rhombohedral CaLaPt10Sb2 [R-3], antimony-121 Mössbauer spectra; r²SCAN; Sb isomer shift relative to InSb: 0.67 mm/s; Sb quadrupole interaction eQV_zz: 10.85 mm/s; V_zz(Sb): -24.8 ×10²¹ V/m²; Sb-site field-gradient asymmetry parameter: 0.00
orthorhombic Sr2MgIn3 [Fmmm]; r²SCAN; real part ε_1 of the complex permittivity for 633 nm light: -8.9; imaginary permittivity ε″ at 633 nm: 19
SrCuAuSn2 [I-4m2]; r²SCAN; heat of formation: -0.43 eV/atom
orthorhombic Na2V3SeS6 [Amm2]; r²SCAN; conduction-band density-of-states effective mass: 0.94 m_0; N_C (300 K): 2.3e+19 per cm³; energy separation to the next conduction band of the same spin: 0.17 eV; hole effective mass m_h*: 3.4 m_0; effective hole mass for density of states calculations: 5.1 m_0; N_V (300 K): 2.9e+20 per cm³
orthorhombic LaCuP2 [Fmm2]; r²SCAN; imaginary part of the interband dielectric function at 0.5 eV: 9.0; imaginary part of the interband dielectric function at 0.75 eV: 7.6; imaginary part of the interband dielectric function at 1 eV: 6.9; imaginary part of the interband dielectric function at 1.25 eV: 11; imaginary part of the interband dielectric function at 1.5 eV: 11; imaginary part of the interband dielectric function at 2 eV: 11
Rb3Mg2I2Br5 [I4/mmm]; r2SCAN+rVV10 shifted to the HSE06 gap; n(E ⊥ c) at 589 nm: 1.83; refractive index for 589 nm light polarised parallel to the c-axis: 1.86
tetragonal Y2Pt3AgSi4 [P-4m2]; r²SCAN; heat of formation: -0.99 eV/atom
V2WMo3 [Cmmm]; r²SCAN (remark: metallic, and in good metals electrons carry most of the heat); B/G: 2.42; longitudinal sound velocity v_L: 6.10 km/s; transverse acoustic velocity: 3.15 km/s; average elastic wave velocity v_m: 3.52 km/s; Debye temperature (Θ_D): 427 K; theoretical minimum κ_L: 1.1 W/(m K)
monoclinic Ag2HgICl3 [Cm]; r2SCAN+rVV10; electron effective mass m*: 0.41 m_0
tetragonal MnPt6Ge [P4/mmm]; r²SCAN; n(Mn 3d) per atom summed over filled states: 5.5; occupied Mn 3d band center relative to the Fermi level: -2.74 eV; n(Pt 5d) per atom summed over filled states: 9.0; occupied Pt 5d band center relative to the Fermi level: -3.47 eV; n(Ge 4s) per atom summed over filled states: 1.6; occupied Ge 4s band center relative to the Fermi level: -8.66 eV
BaHoAgSe2S [Cmcm]; r2SCAN+rVV10; effective mass of electrons along the crystallographic a axis: 0.37 m_0; m_e* along b: 0.78 m_0; m_e* along c: 0.94 m_0
rhombohedral LiPb2InO6 [R3]; r2SCAN+SOC; valence-band spin splitting Δ_v: 10 meV; spin splitting Δ_CB: 0.00 meV; conduction band spin splitting parameter α_c: 0.06 eV Å
cubic Cs2NaIrF6 [Fm-3m]; HSE06; calculated bandgap energy: 4.46 eV
tetragonal Sc2IrPt3Ge4 [P-4m2]; r²SCAN; 400–700 nm absorption cross section per volume of a sphere in water in the small-particle limit: 15 μm²/μm³; 700–1350 nm absorption cross section per volume of a sphere in water in the small-particle limit: 5.3 μm²/μm³
CoNi8Cu2 [C2/m]; r²SCAN; on-site magnetic moment m_Co: 2.06 Bohr magnetons
orthorhombic Ca6Rh2Pt [Immm]; r²SCAN; CIELAB lightness: 76; redness (a*): 0.00; CIELAB yellow-blue coordinate b*: 1; C* value in CIELAB color space: 1
monoclinic Rh7Sn3 [C2/m]; r²SCAN; reflectivity at 450 nm: 61 %; reflectivity at 550 nm: 64 %; reflectivity at 633 nm: 64 %; reflectivity at 650 nm: 64 %
rhombohedral Eu2(SO4)3 [R-3c]; r²SCAN; depth of the other spin channel's band edge below the valence band maximum: 0.20 eV; conduction band edge splitting ΔE_c between spin channels: 3.91 eV
Ca6LaTe8 [Fm-3m]; r2SCAN+rVV10; mean Ca Bader volume: 14.8 Å³; mean La Bader volume: 23.2 Å³; mean Te Bader volume: 49.6 Å³
tetragonal V2Pd9Bi [P4/mmm]; r²SCAN; DOS at the Fermi level (SOC included): 0.65 per eV per atom
tetragonal V5Al4 [I4/mmm]; r²SCAN; single-crystal elastic constant C11: 204 GPa; single-crystal elastic constant C12: 77.1 GPa; single-crystal elastic constant C13: 105 GPa; single-crystal elastic constant C33: 181 GPa; single-crystal elastic constant C44: 135 GPa; single-crystal elastic constant C66: 83.8 GPa
tetragonal DyCuOSe [P4/nmm]; r²SCAN (remark: 4f levels left out); linear pressure coefficient of E_g: 55.0 meV/GPa; calculated derivative of the band gap with respect to ln V: -5.01 eV; calculated V(∂E_g^dir/∂V): -5.01 eV; bulk modulus B: 91.1 GPa
trigonal KFeMo2O8 [P-3m1]; r2SCAN+U; average on-site plus induced spin moment μ_s per Fe: 5 Bohr magnetons
AcHI [R-3m]; r2SCAN+rVV10; CIELAB lightness: 68; redness (a*): -9; CIELAB yellow-blue coordinate b*: 38; C* value in CIELAB color space: 39